Relaxed structures from a DFT study of these cases:
- Cu on In's site with added H near the interface of amorphous HfO2 on amorphous In2O3
- Cu on In's site near the interface of amorphous HfO2 on amorphous In2O3

They can include metastable forms and reference structures, such as a clean host or a free molecule. Learned potentials proposed many of the starting structures, and made any amorphous part.

A periodic cell (CuHHf40In51O158, net moment 1 μB), relaxed in HSE06:
251
Lattice="11 0 0 0 11 0 0 0 26.2338" pbc="T T T"
O 10.902 9.523 0.055
Hf 5.455 5.622 0.271
O 9.522 7.203 0.307
Hf 7.722 8.194 0.253
O 5.84 9.531 0.251
O -0.001 4.568 0.392
In 9.843 0.261 0.628
O 1.081 0.875 0.568
O 3.791 6.59 0.591
O 7.758 0.877 0.731
In 1.742 5.744 0.764
O 2.729 3.726 0.993
O 2.812 9.745 1.135
In 5.754 0.418 1.373
In 0.778 2.917 1.387
In 4.348 8.398 1.511
O 3.812 1.348 1.596
O 6.428 7.304 1.664
O 8.679 9.357 1.712
O 9.925 1.986 1.897
In 7.98 2.924 2.007
O 5.578 4.723 2.04
In 10.727 8.393 1.961
O 1.505 7.326 2.197
In 2.159 0.206 2.469
O 6.144 2.112 2.601
In 4.228 3.187 2.651
O 1.024 4.791 2.843
O 8.334 4.828 2.847
O 0.27 10.196 3.103
O 5.666 10.257 3.174
O 1.372 1.995 3.27
In 6.625 5.972 3.375
In 7.473 9.24 3.361
O 4.241 7.697 3.492
In 10.181 5.341 3.598
O 10.08 7.439 3.761
In 10.306 1.511 3.93
In 2.423 6.569 3.879
O 8.291 2.15 4.081
O 3.513 4.657 4.135
In 6.357 1.055 4.498
O 7.249 7.596 4.5
O 2.714 10.609 4.504
O 4.299 2.179 4.574
In 1.652 3.662 4.597
O 10.514 3.49 4.783
O 7.987 10.576 4.821
In 4.295 9.165 4.998
In 0.88 9.652 5.068
O 6.437 5.063 5.317
O 2.329 8.108 5.449
In 8.32 3.598 5.591
O 1.324 5.621 5.574
In 9.06 7.513 5.637
O 10.758 0.512 5.666
O 9.242 5.48 5.666
In 4.809 3.81 5.794
O 5.122 10.941 6.004
In 3.22 0.987 6.066
O 6.65 2.481 6.151
O 1.82 2.583 6.38
O 10.429 8.921 6.439
In 9.065 10.569 6.568
O 4.855 8.134 6.766
In 10.828 4.827 6.946
In 6.115 6.422 6.96
In 2.601 6.698 7.064
O 4.256 5.342 7.174
O 7.702 7.844 7.221
O 4.237 2.417 7.447
O 9.637 3.06 7.399
In 0.377 1.583 7.517
O 1.913 10.9 7.548
In 6 1.268 7.692
O 7.479 10.73 7.851
O 10.292 6.465 8.131
O 1.622 4.943 8.155
In 5.967 9.24 8.207
O 10.199 0.081 8.363
O 7.363 5.097 8.456
In 3.042 3.586 8.625
In 0.435 9.224 8.562
O 1.774 7.65 8.685
O 4.715 10.898 8.881
In 8.517 7.026 8.969
O 6.042 7.344 9.248
In 8.519 3.399 9.309
O 6.836 2.036 9.429
O 1.566 2.136 9.357
In 2.705 0.27 9.519
In 0.673 5.965 9.71
O 9.654 8.823 9.659
O 10.286 4.333 9.89
In 8.727 10.812 9.898
O 4.221 4.35 10.129
In 6.03 5.279 10.069
O 6.808 9.87 10.242
O 1.434 9.916 10.43
In 5.719 0.682 10.683
O 9.356 1.779 10.666
In 0.254 2.876 11.017
O 8.234 6.966 11.013
Cu 6.323 8.132 10.999
O 3.742 0.986 11.205
O 7.522 4.209 11.263
O 1.535 4.603 11.405
O 0.429 7.058 11.45
In 9.704 8.23 11.78
O 5.745 6.327 11.907
O 3.352 7.092 11.873
In 1.92 8.54 11.903
In 3.486 5.042 11.972
O 9.077 10.242 12.027
O 6.781 1.046 12.372
In 8.214 2.573 12.395
O 1.003 1.633 12.662
In 7.761 5.771 12.706
O 10.12 3.693 12.834
O 6.22 8.8 12.762
In 3.135 1.855 12.945
In 0.201 5.484 12.993
O 4.362 3.476 13.078
In 10.601 0.011 13.25
O 0.223 9.033 13.288
O 9.477 6.812 13.427
Hf 4.765 7.55 13.411
O 3.297 9.066 13.436
In 7.382 10.35 13.387
O 9.269 1.523 13.986
O 7.163 3.428 14.169
O 1.438 4.052 14.22
O 3.922 5.779 14.182
O 6.572 6.034 14.385
O 3.761 0.86 14.615
Hf 0.123 2.648 14.586
Hf 5.28 4.209 14.797
O 0.737 6.483 14.789
O 8.71 9.3 14.768
In 2.398 10.242 14.86
O 0.664 0.534 15.031
O 6.948 0.355 15.22
Hf 10.397 8.012 15.176
O 5.48 8.105 15.333
Hf 7.954 2.231 15.627
Hf 2.376 5.532 15.6
O 9.668 3.63 15.666
O 1.165 8.877 15.8
O 3.515 3.797 15.94
H 4.89 8.674 15.876
O 9.018 6.522 16.172
Hf 4.913 0.652 16.331
O 5.879 2.611 16.27
Hf 6.938 6.864 16.27
O 3.8 9.853 16.481
O 9.26 0.867 16.605
O 0.918 2.448 16.565
O 5.668 5.304 16.594
O 3.197 7.029 16.581
Hf 8.178 10.141 16.599
O 9.895 9.049 17.003
Hf 9.325 4.805 17.269
O 1.647 4.978 17.415
Hf 2.358 8.542 17.416
O 7.123 8.536 17.359
Hf 0.146 0.84 17.456
O 8.011 3.276 17.473
O 6.365 10.998 17.585
O 3.596 1.214 17.702
Hf 2.553 3.125 17.676
Hf 6.219 4.032 17.995
O 1.278 10.321 18.144
O 7.536 5.709 18.18
O 0.729 7.435 18.166
O 4.383 3.513 18.558
O 10.524 4.489 18.799
O 8.529 10.19 18.836
O 1.46 1.699 18.966
Hf 10.227 8.65 19.01
O 10.056 1.551 19.053
Hf 6.52 9.707 19.107
O 3.156 9.032 19.306
Hf 2.879 0.143 19.44
Hf 1.223 5.81 19.353
O 5.814 7.89 19.506
O 2.11 3.885 19.667
O 3.152 6.24 19.672
O 8.993 7.325 19.801
O 4.944 10.756 19.912
Hf 0.195 2.966 20.137
O 6.149 4.493 20.076
Hf 7.135 6.44 20.218
Hf 8.937 0.562 20.446
O 10.517 10.011 20.45
Hf 4.086 3.692 20.531
O 7.211 1.806 20.605
O 0.43 7.543 20.637
Hf 4.011 7.654 20.606
O 3.648 1.721 20.805
O 7.185 10.255 21.042
O 0.284 4.973 21.172
O 9.579 2.484 21.337
O 8.441 5.178 21.273
O 1.965 10.749 21.276
Hf 5.63 0.795 21.535
O 5.491 6.633 21.589
Hf 7.458 3.51 21.818
Hf 9.883 6.587 21.871
Hf 0.875 9.134 21.868
O 1.083 2.504 21.997
O 3.209 4.729 21.989
O 7.832 7.603 22.003
O 5.384 2.877 22.126
O 2.763 8.038 22.142
O 9.263 0.167 22.412
O 10.013 8.556 22.713
O 4.272 10.959 22.745
Hf 2.502 1.112 22.833
Hf 8.031 9.58 22.908
Hf 1.317 4.49 23.005
O 6.491 4.78 23.219
O 0.612 6.487 23.215
Hf 10.246 1.8 23.275
Hf 6.556 6.792 23.425
O 6.782 0.309 23.521
O 8.217 2.757 23.484
Hf 4.451 4.425 23.62
O 6.163 8.828 23.638
O 0.831 0.58 23.78
O 3.028 2.845 23.831
O 9.176 6.294 23.918
O 1.159 9.018 23.93
O 10.754 3.678 23.981
O 4.64 6.429 24.134
Hf 2.635 7.312 24.127
O 2.529 5.246 24.449
Hf 5.046 10.319 24.551
Hf 10.465 7.882 24.751
O 8.571 9.038 24.83
O 3.159 0.477 24.878
O 3.526 8.957 24.947
O 9.407 1.136 25.021
Hf 7.475 1.772 25.095
In 9.427 4.742 25.316
O 4.979 3.936 25.525
O 6.922 6.585 25.476
O 5.513 1.17 25.571
Hf 1.808 10.159 25.598
O 1.241 7.288 25.66
In 3.584 2.289 25.884
O 7.923 3.552 26.149

A periodic cell (CuHHf40In51O158, net moment 1 μB), relaxed in HSE06:
251
Lattice="11 0 0 0 11 0 0 0 26.2338" pbc="T T T"
O 10.914 9.527 0.053
Hf 7.73 8.206 0.244
O 5.863 9.534 0.235
Hf 5.465 5.63 0.281
O 9.535 7.212 0.303
O 0.019 4.573 0.377
In 9.862 0.269 0.619
O 1.093 0.874 0.57
O 3.807 6.604 0.606
O 7.773 0.884 0.723
In 1.756 5.752 0.743
O 2.738 3.731 0.995
O 2.829 9.734 1.144
In 5.767 0.42 1.36
In 0.787 2.926 1.393
In 4.382 8.409 1.541
O 3.816 1.344 1.59
O 6.443 7.316 1.681
O 8.68 9.355 1.714
O 9.933 1.995 1.891
In 7.982 2.917 2.004
O 5.579 4.724 2.05
In 10.709 8.386 1.968
O 1.482 7.31 2.196
In 2.162 0.198 2.471
O 6.143 2.105 2.601
In 4.229 3.177 2.652
O 1.009 4.776 2.849
O 8.328 4.814 2.864
O 0.256 10.197 3.1
O 5.651 10.225 3.135
O 1.373 1.985 3.272
In 6.616 5.954 3.399
In 7.457 9.201 3.351
O 4.231 7.668 3.51
In 10.174 5.344 3.616
O 10.059 7.444 3.788
In 10.305 1.499 3.92
In 2.405 6.545 3.87
O 8.283 2.119 4.076
O 3.505 4.625 4.139
In 6.338 1.02 4.495
O 7.227 7.578 4.519
O 2.692 10.584 4.504
O 4.303 2.136 4.573
In 1.637 3.65 4.603
O 10.501 3.472 4.794
O 7.949 10.546 4.814
In 4.259 9.122 5.023
In 0.848 9.633 5.066
O 6.42 5.02 5.343
O 2.295 8.091 5.442
In 8.299 3.563 5.584
O 1.293 5.613 5.562
O 10.731 0.498 5.663
O 9.21 5.453 5.662
In 9.023 7.487 5.679
In 4.795 3.76 5.798
O 5.091 10.887 6.007
In 3.197 0.958 6.065
O 6.643 2.422 6.172
O 1.817 2.569 6.379
O 10.394 8.914 6.454
In 9.034 10.567 6.554
O 4.79 8.059 6.797
In 10.787 4.811 6.94
In 6.071 6.343 7.021
In 2.574 6.69 7.055
O 4.197 5.281 7.17
O 7.647 7.769 7.252
O 9.602 3.031 7.399
In 0.35 1.569 7.508
O 4.228 2.371 7.467
O 1.874 10.899 7.532
In 5.974 1.208 7.711
O 7.434 10.655 7.825
O 1.577 4.936 8.133
O 10.221 6.473 8.107
In 5.938 9.179 8.2
O 10.143 0.072 8.373
O 7.311 5.041 8.513
In 3.031 3.6 8.601
In 0.342 9.188 8.577
O 1.734 7.646 8.678
O 4.663 10.843 8.891
In 8.456 6.977 9.037
O 1.522 2.154 9.331
In 8.471 3.357 9.305
O 6.029 7.299 9.268
In 2.647 0.288 9.496
O 6.922 1.833 9.471
In 0.614 5.967 9.671
O 9.533 8.804 9.675
O 10.21 4.344 9.854
In 8.632 10.831 9.88
O 4.235 4.349 10.093
In 6.062 5.294 10.208
O 6.757 9.807 10.243
O 1.373 9.926 10.395
In 5.626 0.569 10.711
O 9.361 1.781 10.722
In 0.216 2.938 10.986
Cu 6.21 8.102 11.021
O 8.121 6.823 11.126
O 3.668 1.026 11.19
O 7.467 4.132 11.304
O 1.527 4.616 11.296
O 0.306 7.126 11.341
O 5.258 6.452 11.817
In 9.57 8.228 11.795
In 3.494 5.048 11.918
In 1.799 8.588 11.903
O 9.008 10.255 12.044
O 6.672 0.95 12.403
In 8.105 2.438 12.364
O 2.729 6.865 12.539
O 0.943 1.752 12.64
O 6.102 8.781 12.757
In 3.104 1.932 12.941
O 10.018 4.021 12.877
In 8.213 5.454 12.866
In 0.453 5.643 12.968
O 4.377 3.522 13.053
In 10.576 0.071 13.217
O 0.205 9.104 13.282
O 3.304 9.226 13.278
Hf 4.598 7.588 13.45
In 7.316 10.259 13.421
O 9.623 6.911 13.471
O 9.316 1.617 13.942
O 7.205 3.367 14.132
O 1.53 4.078 14.154
O 4.113 5.793 14.347
O 6.79 5.947 14.319
O 3.771 0.928 14.597
Hf 0.141 2.743 14.572
Hf 5.351 4.206 14.778
O 8.669 9.251 14.788
In 2.412 10.311 14.806
O 0.766 6.462 14.914
O 0.682 0.608 14.982
O 6.984 0.365 15.214
Hf 10.446 8.019 15.18
O 5.534 8.096 15.276
Hf 7.998 2.236 15.645
Hf 2.467 5.543 15.615
O 9.678 3.661 15.678
O 1.218 8.93 15.755
O 3.567 3.779 15.941
H 4.964 8.646 15.857
O 9.084 6.538 16.189
Hf 7.009 6.865 16.184
Hf 4.943 0.673 16.307
O 5.939 2.621 16.274
O 3.841 9.877 16.406
O 0.944 2.501 16.536
O 9.297 0.869 16.573
O 5.762 5.311 16.563
O 3.251 7.079 16.565
Hf 8.199 10.135 16.598
O 9.94 9.08 16.997
Hf 9.354 4.83 17.293
O 7.144 8.527 17.332
Hf 0.181 0.875 17.426
O 1.751 5.008 17.435
Hf 2.392 8.589 17.383
O 8.055 3.276 17.497
O 6.381 10.998 17.571
O 3.641 1.221 17.697
Hf 2.602 3.137 17.672
Hf 6.265 4.048 17.992
O 1.323 10.363 18.111
O 7.588 5.712 18.191
O 0.783 7.467 18.159
O 4.425 3.534 18.556
O 10.59 4.511 18.787
O 8.55 10.197 18.827
O 1.494 1.725 18.941
O 10.092 1.563 19.034
Hf 10.262 8.662 19.002
Hf 6.544 9.716 19.096
O 3.195 9.054 19.275
Hf 2.913 0.163 19.433
Hf 1.277 5.834 19.352
O 5.848 7.902 19.503
O 2.149 3.898 19.676
O 3.203 6.249 19.689
O 9.032 7.337 19.8
O 4.973 10.764 19.913
Hf 0.233 2.982 20.129
O 6.182 4.51 20.079
Hf 7.168 6.454 20.213
Hf 8.965 0.577 20.43
O 10.55 10.028 20.434
Hf 4.116 3.715 20.53
O 7.238 1.82 20.598
O 0.465 7.56 20.632
Hf 4.048 7.684 20.601
O 3.681 1.738 20.794
O 7.213 10.267 21.031
O 0.318 4.988 21.167
O 9.61 2.495 21.322
O 8.473 5.19 21.271
O 1.993 10.764 21.263
Hf 5.657 0.809 21.532
O 5.516 6.653 21.586
Hf 7.481 3.525 21.811
Hf 9.914 6.6 21.864
Hf 0.9 9.153 21.864
O 1.112 2.518 21.99
O 3.236 4.739 21.998
O 7.858 7.613 22
O 5.41 2.889 22.126
O 2.789 8.062 22.133
O 9.285 0.179 22.396
O 10.037 8.57 22.706
O 4.293 10.976 22.741
Hf 2.523 1.123 22.829
Hf 8.053 9.591 22.896
Hf 1.341 4.501 23.002
O 6.513 4.793 23.216
O 0.639 6.5 23.209
Hf 10.267 1.81 23.263
Hf 6.575 6.805 23.421
O 6.804 0.319 23.512
O 8.239 2.767 23.475
Hf 4.475 4.433 23.625
O 6.182 8.839 23.626
O 0.846 0.589 23.759
O 3.049 2.852 23.834
O 9.2 6.306 23.915
O 1.18 9.03 23.925
O 10.773 3.688 23.97
O 4.656 6.439 24.129
Hf 2.654 7.322 24.114
O 2.545 5.257 24.456
Hf 5.062 10.325 24.543
Hf 10.483 7.895 24.748
O 8.587 9.046 24.822
O 3.169 0.478 24.879
O 3.546 8.963 24.94
O 9.425 1.143 25.01
Hf 7.494 1.779 25.085
In 9.443 4.747 25.308
O 4.992 3.948 25.533
O 6.93 6.594 25.48
O 5.528 1.178 25.563
Hf 1.83 10.149 25.607
O 1.265 7.31 25.654
In 3.594 2.293 25.883
O 7.939 3.557 26.145

A periodic cell (CuHHf40In51O158, charge +5), relaxed in HSE06:
251
Lattice="11 0 0 0 11 0 0 0 26.2338" pbc="T T T"
O 10.854 9.46 0.027
Hf 5.342 5.495 0.118
Hf 7.676 8.233 0.257
O 5.791 9.522 0.27
In 1.757 5.582 0.475
O 9.443 7.145 0.502
In 9.698 0.175 0.574
O 1.069 0.801 0.565
O 10.723 4.586 0.644
O 3.744 6.521 0.631
O 7.601 0.955 0.738
O 2.461 3.633 0.941
O 2.654 9.604 1.222
In 5.693 0.394 1.44
In 0.605 2.761 1.423
In 4.334 8.378 1.391
O 3.762 1.334 1.599
O 8.635 9.546 1.612
O 9.825 1.802 1.893
O 5.529 4.707 1.922
O 6.563 7.552 1.885
In 7.88 2.804 1.974
In 10.681 8.539 1.951
O 0.91 6.741 2.25
In 9.883 5.726 2.333
In 2.145 0.178 2.501
In 4.198 3.178 2.613
O 6.047 2.07 2.785
O 8.132 4.736 2.947
O 0.281 10.15 3.201
O 1.264 1.906 3.305
In 6.376 6.043 3.303
O 5.72 10.221 3.269
O 10.967 4.189 3.395
O 9.435 7.574 3.43
O 4.156 7.675 3.373
In 7.528 9.055 3.353
O 3.167 4.72 3.614
In 2.325 6.602 3.795
In 10.255 1.271 3.944
O 8.326 2.05 4.042
In 6.54 0.906 4.591
O 3.866 2.412 4.629
In 1.794 3.517 4.645
O 10.507 3.498 4.605
O 2.744 10.655 4.577
O 6.953 7.546 4.754
O 8.104 10.425 4.847
In 4.317 9.2 4.854
In 8.137 3.849 5.059
O 6.272 5.046 5.133
In 0.921 9.692 5.2
O 2.313 8.086 5.327
O 1.346 5.527 5.493
In 8.996 7.488 5.515
O 10.713 0.445 5.792
In 4.82 3.763 5.839
O 9.065 5.495 5.836
O 6.631 2.532 6.011
O 5.199 10.941 6.061
In 3.294 0.998 6.196
O 10.458 8.744 6.354
O 1.823 2.576 6.5
In 5.995 6.618 6.613
O 4.794 8.299 6.734
In 9.017 10.356 6.733
In 10.803 4.824 6.781
O 4.186 5.435 6.914
In 2.528 6.68 6.946
O 7.852 8.501 7.224
O 4.281 2.52 7.516
In 0.373 1.529 7.601
O 9.998 3.077 7.582
O 1.978 10.931 7.657
In 5.921 9.668 7.85
In 6.202 1.793 7.95
O 7.552 0.201 8.122
O 1.495 5.066 8.154
O 9.718 5.795 8.444
O 6.689 6.263 8.524
O 1.663 7.685 8.47
O 10.192 10.919 8.503
In 2.92 3.689 8.588
In 0.631 9.395 8.668
O 4.848 0.247 8.944
O 7.167 3.268 8.942
In 8.409 7.379 8.921
O 1.605 2.174 9.408
In 9.139 3.879 9.377
In 2.806 0.446 9.639
In 0.508 6.29 9.59
O 10.169 8.22 9.697
In 6.16 4.792 9.913
O 6.55 9.293 9.864
In 8.7 0.249 10.011
O 4.189 4.357 10.047
O 4.376 8.082 10.377
O 1.562 10.005 10.485
O 9.591 2.058 10.584
O 10.706 4.641 10.61
Cu 6.105 7.783 10.811
In 5.51 10.937 10.934
O 3.41 7.294 11.008
O 7.908 7.407 11.066
In 0.524 2.813 11.165
O 7.825 4.386 11.268
O 3.765 0.933 11.427
O 7.242 0.914 11.535
O 5.757 6.186 11.617
O 0.803 6.939 11.588
In 9.865 8.148 11.768
O 9.218 10.166 11.8
O 2.086 4.048 11.945
In 3.789 5.295 11.943
In 2.039 8.608 11.926
In 8.334 2.663 12.349
O 5.856 9.675 12.591
In 7.674 5.939 12.662
O 1.034 1.484 12.79
In 3.121 2.259 12.934
In 0.27 5.328 12.887
O 10.218 3.534 13.008
O 4.62 3.672 13.081
H 5.014 9.699 13.081
O 0.297 8.996 13.249
In 10.649 10.934 13.193
O 9.528 6.75 13.285
In 7.637 10.541 13.303
O 3.306 9.158 13.476
O 9.148 1.263 13.858
O 3.715 6.106 14.045
O 7.117 2.969 14.083
O 1.471 3.864 14.428
O 6.835 5.556 14.476
O 3.715 0.995 14.577
Hf 0.103 2.526 14.642
O 8.822 9.262 14.638
O 0.733 6.349 14.734
Hf 5.482 4.032 14.824
In 2.288 10.458 14.829
Hf 4.19 7.929 14.872
Hf 10.47 7.923 15.128
O 6.075 8.009 15.115
O 6.916 0.229 15.15
O 0.504 0.453 15.156
Hf 2.368 5.356 15.525
Hf 7.956 2.059 15.685
O 9.595 3.431 15.682
O 1.259 8.796 15.694
O 3.6 3.754 15.924
Hf 4.922 0.567 16.232
O 9.146 6.378 16.168
O 3.825 9.669 16.162
O 5.918 2.488 16.301
Hf 7.097 6.698 16.263
O 3.302 7.051 16.443
Hf 8.146 9.949 16.506
O 9.204 0.69 16.617
O 0.883 2.389 16.649
O 5.708 5.24 16.639
O 9.924 8.939 16.95
Hf 9.346 4.652 17.288
O 1.758 4.958 17.412
O 7.257 8.341 17.444
Hf 2.269 8.501 17.434
Hf 0.109 0.757 17.468
O 8.003 3.145 17.526
O 6.323 10.783 17.481
O 3.575 1.054 17.609
Hf 2.581 3.039 17.657
Hf 6.238 3.948 18.036
O 0.754 7.371 18.149
O 1.337 10.258 18.05
O 7.625 5.569 18.231
O 4.407 3.339 18.575
O 10.584 4.407 18.791
O 8.531 10.103 18.822
O 1.476 1.601 18.99
Hf 10.159 8.552 18.988
O 10.039 1.49 19.061
Hf 6.537 9.604 19.075
O 3.188 8.965 19.244
Hf 2.903 0.087 19.43
Hf 1.238 5.726 19.363
O 5.813 7.806 19.537
O 2.113 3.806 19.659
O 3.176 6.15 19.678
O 8.995 7.226 19.859
O 4.96 10.707 19.87
Hf 0.195 2.875 20.142
O 6.111 4.447 20.099
Hf 7.124 6.361 20.232
Hf 8.914 0.487 20.436
O 10.515 9.921 20.402
Hf 4.057 3.641 20.52
O 7.196 1.747 20.622
O 0.428 7.45 20.62
Hf 4.014 7.586 20.601
O 3.643 1.653 20.809
O 7.172 10.181 21.037
O 0.276 4.882 21.195
O 8.418 5.102 21.315
O 1.956 10.66 21.255
O 9.561 2.409 21.359
Hf 5.604 0.726 21.503
O 5.459 6.562 21.642
Hf 7.447 3.439 21.836
Hf 0.847 9.059 21.836
Hf 9.875 6.51 21.856
O 1.048 2.421 22.013
O 3.169 4.674 22.022
O 7.805 7.526 22.034
O 5.357 2.833 22.144
O 2.75 7.97 22.136
O 9.253 0.079 22.401
O 9.995 8.469 22.707
O 4.252 10.88 22.725
Hf 2.462 1.016 22.81
Hf 8.006 9.505 22.896
Hf 1.297 4.392 23.018
O 0.577 6.403 23.238
Hf 10.216 1.701 23.278
O 6.482 4.702 23.304
Hf 6.527 6.729 23.448
O 6.753 0.264 23.52
O 8.242 2.779 23.539
Hf 4.44 4.298 23.579
O 6.159 8.762 23.694
O 0.788 0.483 23.777
O 2.955 2.773 23.814
O 1.134 8.93 23.918
O 9.142 6.224 23.976
O 10.808 3.547 24.111
Hf 2.61 7.264 24.096
O 4.605 6.295 24.197
O 2.44 5.187 24.539
Hf 5.003 10.28 24.532
Hf 10.437 7.802 24.732
O 3.103 0.372 24.849
O 8.594 8.96 24.832
O 9.286 1.048 25.005
O 3.497 8.866 25.005
Hf 7.357 1.719 25.061
In 9.307 4.544 25.193
O 4.842 3.788 25.512
O 5.416 1.094 25.565
O 6.831 6.601 25.572
Hf 1.751 10.077 25.596
O 1.207 7.267 25.679
In 3.421 2.179 25.865
O 7.799 3.528 26.161

A periodic cell (CuHHf40In51O158, charge -1), relaxed in HSE06:
251
Lattice="11 0 0 0 11 0 0 0 26.2338" pbc="T T T"
O 10.902 9.525 0.049
Hf 7.719 8.2 0.247
O 5.846 9.539 0.231
Hf 5.441 5.642 0.269
O 9.52 7.204 0.3
O 10.998 4.57 0.37
In 9.838 0.262 0.63
O 1.073 0.882 0.563
O 3.781 6.614 0.595
O 7.753 0.87 0.715
In 1.732 5.751 0.781
O 2.719 3.736 0.99
O 2.814 9.755 1.133
In 5.75 0.433 1.356
In 0.762 2.927 1.388
In 4.36 8.42 1.529
O 3.804 1.359 1.585
O 6.415 7.325 1.659
O 8.688 9.365 1.691
O 9.905 1.996 1.893
In 7.971 2.968 2.005
O 5.572 4.748 2.043
In 10.724 8.401 1.966
O 1.503 7.338 2.204
In 2.149 0.218 2.466
O 6.138 2.13 2.575
In 4.217 3.21 2.634
O 0.999 4.795 2.823
O 8.322 4.883 2.821
O 0.267 10.2 3.092
O 5.659 10.255 3.13
O 1.352 2.004 3.263
In 7.481 9.274 3.343
In 6.605 6.009 3.39
O 4.247 7.709 3.505
In 10.168 5.359 3.605
O 10.076 7.455 3.766
In 10.274 1.536 3.933
In 2.421 6.594 3.89
O 8.273 2.225 4.07
O 3.494 4.689 4.116
In 6.354 1.088 4.475
O 4.277 2.221 4.543
O 7.256 7.642 4.491
O 2.704 10.619 4.489
In 1.641 3.679 4.586
O 8.039 10.655 4.731
O 10.507 3.511 4.774
In 4.297 9.18 5.012
In 0.875 9.671 5.068
O 6.426 5.119 5.335
O 2.325 8.125 5.454
In 8.303 3.633 5.616
O 1.308 5.637 5.567
In 9.043 7.524 5.648
O 10.754 0.53 5.655
O 9.243 5.496 5.671
In 4.802 3.845 5.774
O 5.108 10.982 5.932
In 3.211 1.011 6.041
O 6.624 2.519 6.12
O 1.801 2.594 6.365
O 10.422 8.934 6.429
In 9.058 10.583 6.535
O 4.858 8.179 6.78
In 10.826 4.837 6.958
In 6.084 6.447 7.039
In 2.591 6.709 7.066
O 4.229 5.356 7.155
O 7.709 7.856 7.244
O 4.226 2.431 7.404
O 9.635 3.068 7.391
In 0.378 1.585 7.52
O 1.907 10.904 7.524
In 5.996 1.294 7.665
O 7.429 10.755 7.704
O 1.626 4.948 8.149
O 10.29 6.47 8.148
In 5.991 9.267 8.25
O 10.194 0.072 8.35
O 7.375 5.112 8.474
In 3.051 3.587 8.615
In 0.428 9.216 8.565
O 1.771 7.652 8.69
O 4.715 10.929 8.845
In 8.508 7.03 8.996
O 5.978 7.303 9.204
O 1.578 2.124 9.349
In 8.533 3.42 9.32
O 6.831 2.109 9.382
In 2.723 0.257 9.501
In 0.685 5.957 9.719
O 9.669 8.809 9.689
O 10.332 4.31 9.873
In 8.801 10.833 9.936
O 4.26 4.3 10.096
In 6.057 5.303 10.122
O 6.901 10.057 10.172
O 1.449 9.91 10.419
In 5.754 0.763 10.653
O 9.396 1.78 10.676
Cu 6.196 8.223 10.926
In 0.287 2.866 11.029
O 8.192 6.925 11.032
O 3.763 0.989 11.184
O 7.602 4.176 11.247
O 1.57 4.586 11.42
O 0.423 7.045 11.458
O 3.364 7.055 11.846
In 9.671 8.196 11.8
In 1.936 8.514 11.884
In 3.555 4.99 11.957
O 5.629 5.915 12.092
O 9.094 10.223 12.061
O 6.786 1.057 12.388
In 8.246 2.557 12.403
O 1.009 1.602 12.69
In 7.754 5.729 12.724
O 10.155 3.676 12.843
O 6.253 8.728 12.76
In 3.138 1.794 12.943
In 0.23 5.474 13.001
O 4.327 3.416 13.139
Hf 4.799 7.502 13.349
O 0.239 9.006 13.306
In 10.596 10.974 13.305
O 9.486 6.785 13.442
O 3.304 9.031 13.418
In 7.357 10.322 13.362
O 9.282 1.518 14.004
O 7.178 3.434 14.168
O 3.927 5.78 14.24
O 1.437 4.05 14.252
O 6.632 6.032 14.436
O 3.761 0.807 14.618
Hf 0.133 2.639 14.593
Hf 5.281 4.218 14.783
O 0.747 6.475 14.803
O 8.723 9.299 14.766
In 2.406 10.188 14.851
O 0.67 0.507 15.074
O 6.948 0.339 15.211
Hf 10.401 7.992 15.181
O 5.479 8.078 15.321
Hf 7.952 2.224 15.621
Hf 2.389 5.527 15.613
O 9.672 3.624 15.671
O 1.173 8.852 15.82
H 4.885 8.646 15.854
O 3.518 3.787 15.962
O 9.03 6.525 16.201
Hf 4.913 0.64 16.327
O 5.879 2.599 16.264
Hf 6.926 6.858 16.284
O 3.802 9.834 16.497
O 9.256 0.862 16.612
O 0.916 2.44 16.578
O 5.66 5.294 16.611
O 3.203 7.002 16.645
Hf 8.179 10.136 16.588
O 9.903 9.059 17.007
Hf 9.328 4.797 17.269
Hf 0.149 0.818 17.444
O 1.642 4.963 17.431
Hf 2.368 8.532 17.432
O 7.122 8.543 17.365
O 8.009 3.27 17.47
O 6.369 0.001 17.585
O 3.591 1.197 17.7
Hf 2.555 3.115 17.676
Hf 6.216 4.018 17.993
O 7.536 5.697 18.193
O 0.727 7.425 18.178
O 1.269 10.302 18.17
O 4.388 3.484 18.57
O 10.521 4.479 18.809
O 8.529 10.185 18.842
O 1.461 1.684 18.971
Hf 10.233 8.649 19.009
O 10.059 1.539 19.051
Hf 6.521 9.706 19.101
O 3.158 9.024 19.328
Hf 2.878 0.137 19.442
Hf 1.226 5.799 19.353
O 5.815 7.887 19.515
O 2.112 3.872 19.676
O 3.157 6.224 19.689
O 9.003 7.317 19.804
O 4.946 10.76 19.907
Hf 0.197 2.955 20.131
O 6.146 4.488 20.081
Hf 7.138 6.434 20.212
Hf 8.939 0.557 20.441
Hf 4.085 3.688 20.536
O 10.514 10.006 20.458
O 7.211 1.803 20.603
O 0.435 7.541 20.647
Hf 4.015 7.642 20.617
O 3.645 1.715 20.815
O 7.181 10.253 21.042
O 0.287 4.972 21.176
O 9.58 2.481 21.333
O 8.439 5.176 21.279
O 1.964 10.745 21.282
Hf 5.629 0.791 21.531
O 5.498 6.622 21.598
Hf 7.456 3.506 21.815
Hf 9.883 6.588 21.867
Hf 0.876 9.131 21.871
O 1.082 2.501 22
O 3.21 4.726 21.996
O 7.835 7.607 21.997
O 5.385 2.872 22.129
O 2.766 8.027 22.153
O 9.261 0.167 22.412
O 10.014 8.556 22.716
O 4.273 10.953 22.742
Hf 2.504 1.109 22.831
Hf 8.03 9.578 22.903
Hf 1.315 4.491 23.005
O 6.493 4.772 23.227
O 0.597 6.481 23.227
Hf 10.247 1.798 23.27
Hf 6.574 6.784 23.426
O 6.784 0.303 23.52
O 8.219 2.753 23.479
Hf 4.452 4.427 23.625
O 6.165 8.82 23.635
O 0.831 0.576 23.778
O 3.026 2.846 23.833
O 9.152 6.298 23.911
O 1.161 9.014 23.933
O 10.748 3.679 23.974
O 4.651 6.427 24.149
Hf 2.639 7.312 24.139
O 2.532 5.248 24.445
Hf 5.049 10.316 24.548
Hf 10.464 7.882 24.752
O 8.571 9.039 24.825
O 3.158 0.477 24.874
O 3.526 8.96 24.946
O 9.411 1.138 25.019
Hf 7.476 1.769 25.091
In 9.42 4.745 25.306
O 4.969 3.946 25.535
O 6.926 6.584 25.481
O 5.508 1.18 25.557
Hf 1.807 10.161 25.598
O 1.24 7.287 25.665
In 3.574 2.293 25.88
O 7.92 3.552 26.142
